* Ga_As substitutional defect near the Al2O3/In0.5Ga0.5As(001) interface (cation-terminated In0.5Ga0.5As face), 7.9 Å deep in In0.5Ga0.5As from its bottom cation-terminated (001) interface with Al2O3 (interface 2), site with 2 Ga and 2 In nearest neighbors: TASK (remark: one site in one model; the same calculation in HSE06 missed its lab check) transition level above valence band of In0.5Ga0.5As (0/-1) 0.31 eV, transition level above valence band of In0.5Ga0.5As (-1/-2) 0.73 eV
* V_In near the interface of coherently strained In0.5Ga0.5As on InP(001), d = 2.2 Å from interface 1 into In0.5Ga0.5As, NN: 4 As: TASK (remark: one site in one model; a metastable level in HSE06; the defect moves or rebonds away from this site; not converged with the cell's size; a broken-symmetry spin state; the same calculation in HSE06 missed its lab check) transition level above valence band of In0.5Ga0.5As (0/-1) 0.19 eV